First-principles data

formula  space group  case  theory  remark  result
bare W(110)  -  reaction F* + SiMe3* → SiMe3F (ligand's removal by a reducing agent's fragment; following SiMe3F → SiMe3* + F*; the grafted Si is bonded to three W of the surface), 1.13 nm² cell  RPBE//r2SCAN+rVV10  not checked against measurements; other bonds change too  reaction energy (to the separated products) -0.31 eV; reaction energy (to the adsorbed products, before desorption) 0.11 eV; desorption energy of the gaseous product -0.41 eV
the gas-phase ligand exchange MoO2I2 + BCl3 → MoO2ClI + BCl2I  -  -  r2SCAN-D4//ωB97X-D3(BJ)  not checked against measurements  reaction enthalpy at 298 K 27.6 kJ/mol
copper  Fm-3m  cadmium diffusing by the vacancy mechanism, occupying the Cu lattice site, associated with a missing Cu atom  RPBE on r2SCAN geometries  the same calculation in r2SCAN missed its lab check on differences between solutes  activation energy of diffusion with equilibrium vacancies 1.42 eV; activation energy of diffusion at a fixed vacancy concentration 0.45 eV
ligand-exchange pathway from In(CH₃)₃ + BBr₃ to In(CH₃)₂Br + BBr₂CH₃ in the gas phase  -  -  PBE0-D3(BJ)//ωB97X-D3(BJ)  not checked against measurements  activation enthalpy at 298 K (from separated reactants, singlet path) 10.9 kJ/mol
single indium adatom on the (111) surface of TiN with a full monolayer of fluorine where the next nitrogen layer would be  -  -  r2SCAN+rVV10  an idealized termination  distance to the nearest F atom (at the easiest hop's saddle) 2.38 Å; height above the clean surface's outermost atom (at the easiest hop's saddle) 2.02 Å; Bader charge (at the easiest hop's saddle) 0.86 e; magnitude of its Hirshfeld spin moment (at the easiest hop's saddle) 0.00 μB
borosilicate glass with four B to 15 Si (modelled as Si30B8O72)  -  reaction B-O + HCl → B-Cl + H-O of one molecule with one B-O bond, at one 1.36 Å bond picked for a low transition state, with the attacked B bonded to 3 O, and the leaving O to 1 B and 1 Si at an angle of 138° to the bond, in the product  r2SCAN+rVV10  the glass is a bond-switching model; the attacked bond doesn't fully break  Bader charge of the attacked B 2.36 e; Bader charge of the leaving O -1.49 e; Bader charge of the molecule's Cl -0.74 e; Bader charge of the transferred H 0.68 e
the reaction C2H6* → 2 CH3* on Al-terminated NiAl(100)  -  -  optB88-vdW//rev-vdW-DF2  not checked against measurements  reaction energy (each species adsorbed separately) -1.10 eV
pristine rutile SnO₂(110) after substitution of 2 Br for each of 4.7 O/nm²  -  reaction O(surface) + 2 HBr(g) → 2 Br(surface) + H2O(g), 1.29 nm² surface cell  RPBE//r2SCAN+rVV10  not checked against measurements; sensitive to the slab's thickness  mean reaction energy (from zero up to this coverage) -0.44 eV; mean reaction energy (from 3.1 per nm² up to this coverage) 0.93 eV
gaseous Mg(tmeda)(hfac)2  -  from the crystal with space group C2/c, 2 formula units per primitive cell  rev-vdW-DF2  -  lowest harmonic wavenumber 13 cm-1
transition state 2 along the aqueous H₂F₃⁻ pathway cleaving Si-O in Si(CH₃)(OH)₂-OSi(OH)₃, a cluster representing a low-k organosilicate  -  3 further explicit waters, etchant at 1 mol/L, associative path; at this point: H transfer  ωB97M-V/SMD//B3LYP-D4  -  Si-O Wiberg bond order (bond to the leaving group) 0.39; intrinsic atomic orbital charge on the central Si 1.82 e; intrinsic atomic orbital charge on the leaving O -0.93 e
Si  Fd-3m  interstitial Ni at the 90° Shockley partial, Burgers vector 1/6⟨112⟩, line along ⟨110⟩, glide plane (111), core structure: glide set, with the single-period reconstruction, one defect per 15.4 Å of line  DFT (r2SCAN)  this method missed its lab check; the clean core has a lower form, which was corrected for  binding energy to the dislocation (positive if they attract, charge 0) 0.66 eV
CH3 on Se's site in free-standing monolayer 2H-MoSe2  -  -  hybrid DFT (HSE06)  the same atoms are lower as another defect; not checked against measurements  formation energy when neutral (from graphite, H2 gas and solid Se) 2.87 eV
a-In–Ga–Zn–O with cation ratio In:Ga:Zn = 2:1:2  -  17 O atoms (those within 4 Å of the defect) at an O vacancy holding two H (charge 0; as two H on metals; the missing O was bonded to 2 In and 1 Zn; nearest metals Zn at 2.0 Å, In at 2.1 Å, Zn at 2.9 Å, In at 3.1 Å and Zn at 3.4 Å)  DFT (r2SCAN)  not checked against measurements; a learned potential made the glass; includes a lasting rearrangement of the glass  mean initial-state O 1s binding-energy shift (relative to the same atoms without the defect) 0.03 eV
atomic I adsorbed on Al/Ir-terminated IrAl(110) precovered with 7.8 Cl per nm²  -  1.02 nm² cell  rev-vdW-DF2  the layer rearranges into a higher form than its reference, and a lower one may exist  net Bader charge on the adsorbate -0.10 e; work function change on adsorption 0.14 eV; highest harmonic wavenumber of the adsorbate 118 cm-1
beta-silicon nitride  -  magnesium-oxygen pair (Mg_Si–Oᵢ), charge -1, spin 1/2, about Cs symmetry, nucleus: N with 2 Si at 1.64 to 1.66 Å and 1 Mg at 1.92 Å, 2.75 Å from the atom with the most spin, mean of 2 alike  DD-PBE0 on HSE06 geometries  -  isotropic ¹⁴N hyperfine coupling a 0.58 MHz; axial ¹⁴N hyperfine coupling b (A∥ = a + 2b) 1.08 MHz; quadrupole coupling eQVzz/h of ¹⁴N 1.55 MHz; net spin on the atom (in its Voronoi cell) 0.016 electrons
gas-phase ligand exchange MoO2(acac)2 + BH3 → MoH(O)2(acac) + BH2OC(CH3)(CHC(CH3)(O))  -  acac: acetylacetonate  transition-state theory with Eckart tunneling on ωB97M-V//ωB97X-D3(BJ) (ωB97X-V for some structures)  not checked against measurements; overstated, as the saddle lies below the reactants  log10 of the reaction probability per collision (100 °C, high-pressure limit) -3.3; log10 of the reaction probability per collision (200 °C, high-pressure limit) -3.7; log10 of the reaction probability per collision (300 °C, high-pressure limit) -3.9; log10 of the reaction probability per collision (400 °C, high-pressure limit) -4.1
antipolar Pbca-Hf₀.₅Zr₀.₅O₂ with 3.12% of the host cations replaced by calcium and 3.12% by tungsten  -  stress-free, Hf₁₅Zr₁₅CaWO₆₄ SQS supercell, one configuration  r2SCAN+rVV10  -  effective coordination number of W 6.6; mean bond length of W 1.982 Å; effective coordination number of O 3.4; mean bond length of O 2.131 Å
silicon-doped cubic BN (space group F-43m), 1.56% B-site substitution, 1.3×10²¹ cm⁻³  -  neutral dopants arranged periodically, fixed undoped r2SCAN cell, without spin-orbit interaction  LAK on r2SCAN geometries  the same calculation in HSE06 missed its lab check  optical effective mass (undoped host with as many electrons in rigid bands) 0.426 m_e; unscreened plasma energy (undoped host with as many electrons in rigid bands) 2.07 eV
h-BN  P63/mmc  B on N's site next to Mg on B's site, at the measured lattice, charge +2, spin 1/2, about Cs symmetry, nucleus: N with 4 B at 1.53 to 1.62 Å, 1.62 Å from the atom with the most spin  DD-PBE0 on HSE06 geometries  -  isotropic ¹⁴N hyperfine coupling a 9.91 MHz; axial ¹⁴N hyperfine coupling b (A∥ = a + 2b) 1.67 MHz; quadrupole coupling eQVzz/h of ¹⁴N 0.95 MHz; net spin on the atom (in its Voronoi cell) 0.028 electrons
gaseous AsCl  -  name: arsenic monochloride  binary-encounter-Bethe (BEB) theory on G0W0 levels//ωB97X-D3(BJ)  not checked against measurements  electron energy at the peak of the ionization cross section 60 eV
a single Pb adatom on Hf(0001)  -  -  r2SCAN+rVV10  this method missed its lab check on barriers; the slab's magnetism may be an artefact  hopping diffusion barrier in the easiest direction 0.162 eV
C  Fd-3m  Al on C's site next to Al on C's site, charge +1, spin 1/2, about Cs symmetry, nucleus: Al with 6 C at 1.86 to 2.30 Å and 1 Al at 2.19 Å, part of the defect, 1.94 Å from the atom with the most spin  DD-PBE0 on HSE06 geometries  -  quadrupole coupling eQVzz/h of ²⁷Al -14.1 MHz; net spin on the atom (in its Voronoi cell) 0.050 electrons
In at the Σ7 (321)[-111] symmetric tilt grain boundary in bcc Mo  -  one solute atom per 0.93 nm²  DFT (r2SCAN)  only its sign was checked against measurements  Rice-Wang change in the work of separation per solute atom (negative if embrittling) (solute at its most stable site on either fracture surface) -1.57 eV; change in the work of separation per area (solute at its most stable site on either fracture surface) -0.27 J/m²
OH-terminated amorphous InGaZnO₄ (6.9 OH nm⁻²)  -  N atom (in C6H18N3Ta; bonded to 2 C and Ta; N-C 1.45 Å, N-Ta 1.99 Å; one of 2 alike) of the adsorbed product of the step O-H* + O-Ta(NMe2)4* → (O)2Ta(NMe2)3* + HNMe2 (earlier: Ta(NMe2)5 binds at O-H and loses NMe2 as HNMe2), areal coverage of 0.86 per square nanometer  r2SCAN ΔSCF on r2SCAN+rVV10 geometries  not checked against measurements; one small patch, and a learned potential made the glass; the surface is metastable, as it has a lower form; the product may have lower forms  core-level N 1s binding-energy shift (relative to N bonded to 2 C and Ta in gaseous Ta(NMe2)5, a mean over 5 such atoms) 0.43 eV; initial-state part of the N 1s shift (relative to N bonded to 2 C and Ta in gaseous Ta(NMe2)5, a mean over 5 such atoms) 1.24 eV; final-state (screening) part of the N 1s shift (relative to N bonded to 2 C and Ta in gaseous Ta(NMe2)5, a mean over 5 such atoms) -0.81 eV
gaseous FeBr(CO)3  -  name: bromotricarbonyliron  G0W0@ωB97X-D3(BJ)//ωB97X-D3(BJ)  not checked against measurements; a ground state's spin is unsure  binding energy of occupied level 19 (counted from the highest, with levels of like energy grouped) 20.0 eV; binding energy of occupied level 20 (counted from the highest, with levels of like energy grouped) 22.8 eV; binding energy of occupied level 21 (counted from the highest, with levels of like energy grouped) 35.8 eV
Al₂O₃ (amorphous, bare surface)  -  C atom (in C5H7O2; bonded to 3 H and C; one of 2 alike) of reacted acetylacetone (enol) (split into C5H7O2 (on Al) and H (on O)), areal coverage of 0.90 per square nanometer  PBEsol ΔSCF on r2SCAN+rVV10 geometries  not checked against measurements; one small patch, and a learned potential made the glass; other products may be lower  core-level C 1s binding-energy shift (relative to C bonded to 3 H and C in gaseous Hacac, a mean over 2 such atoms) 0.12 eV
an extra Fe atom in organosilicate glass (SiCOH) with two methyl groups to three Si  -  charge +2, Fermi level at mid-gap, mean over cells' lowest sites  PBEsol on r2SCAN geometries  not checked against measurements; the glass is a bond-switching model  solution energy (against bulk Fe) 4.94 eV; solution energy (against a free Fe atom) -0.71 eV
a-In–Ga–Zn–O with cation ratio In:Ga:Zn = 5:1:6  -  O atom (bonded to 1 In and 4 Zn; to 2 In and 2 Zn without the defect; 3.71 Å from the defect) at interstitial H (charge -1; as a hydroxyl; nearest metals Zn at 2.2 Å, Zn at 2.4 Å, In at 2.5 Å, Zn at 2.7 Å and In at 2.7 Å)  HSE06 on r2SCAN geometries  such values missed their lab check; a learned potential made the glass; it may ionize in a larger cell; metals trap two of the electrons, and in HSE06 such forms are almost never as stable as charge +1  quadrupole coupling C_Q of ¹⁷O 3.37 MHz
Nb_3/(2×2)-O/Ru(0001) (θ_O = 0.25 ML, O at hcp sites)  -  best structure found, including reacted configurations  r2SCAN+rVV10  it reacts with the surface, and a lower structure may well be missing; the slab's magnetism may be an artefact  shortest Nb-Nb distance within the cluster 3.01 Å; shortest distance to a surface O atom 1.80 Å; net Bader charge on the cluster 5.48 e; net Hirshfeld spin moment on the cluster 0.0 μB; adhesion energy against the free cluster frozen in this shape (positive if bound) 22.34 eV
gas-phase abstraction from RuH₂(PF₃)₄ by atomic chlorine to form RuH(PF₃)₄ and HCl  -  -  ωB97M-V//ωB97X-D3(BJ)  this method missed its lab check on transition metals' reaction enthalpies  reaction enthalpy at 298 K -106.0 kJ/mol; Gibbs energy of reaction at 100 °C and 1 bar -115.7 kJ/mol; Gibbs energy of reaction at 200 °C and 1 bar -118.3 kJ/mol; Gibbs energy of reaction at 300 °C and 1 bar -120.7 kJ/mol; Gibbs energy of reaction at 400 °C and 1 bar -123.1 kJ/mol
amorphous Ga-Zn mixed oxide with a molar Ga-to-Zn ratio of 5:1  -  Ga atom (bonded to 5 O; 3.88 Å from the defect) at an O vacancy (charge 0; the missing O was bonded to 3 Ga; nearest metals Ga at 1.5 Å, Ga at 1.6 Å, Ga at 2.2 Å, Ga at 3.1 Å and Zn at 3.5 Å)  HSE06 on r2SCAN geometries  such values missed their lab check; a learned potential made the glass  quadrupole coupling C_Q of ⁷¹Ga -19.3 MHz
freestanding (001)-oriented tetragonal Hf₀.₅Zr₀.₅O₂ (P42/nmc) thin film with a thickness of 8 cation layers  -  Miller indices referred to a 3.6 × 3.6 × 5.2 Å cell, alternating Hf and Zr planes, 2 O each replaced by 2 F per surface per 26 Å² cell  r2SCAN+rVV10  not checked against measurements; it may have no barrier to the lower form; only metastable  change from the bulk in the spacing between cation layers 1 and 2 (counted from the face with the higher vacuum level) 7.6 %; change from the bulk in the spacing between cation layers 2 and 3 (counted from the face with the higher vacuum level) -0.9 %; change from the bulk in the spacing between cation layers 3 and 4 (counted from the face with the higher vacuum level) -0.5 %; change from the bulk in the spacing between cation layers 4 and 5 (counted from the face with the higher vacuum level) -0.4 %; change from the bulk in the spacing between cation layers 5 and 6 (counted from the face with the higher vacuum level) -0.6 %; change from the bulk in the spacing between cation layers 6 and 7 (counted from the face with the higher vacuum level) -1.1 %